First-principles data

compound	space group	case	theory	remark	total magnetic moment per atom [μB per atom]
triclinic C12H8Br2CuN4	P-1	-	MS-B86bl	-	0.04
hexagonal Al3Ni2U	P6/mmm	-	HSE06	not the ground state	0.39
tetragonal Zn3CoTi8	P4/mmm	[110], [001] shear strain component = +4.5%	AM05	-	0.00
Pt3Mn4	R3	-	HSE12s	not the ground state	2.68
trigonal V2TiSSe5	P3m1	-	r2SCAN+SOC	-	0.23
orthorhombic NiPt4Co5	Pmmm	-	LDA	-	1.07
orthorhombic NiIrCrTa	Pmmm	-	HSE03	-	0.53
rhombohedral NiVY2O6	R-3	-	HSE06	-	0.30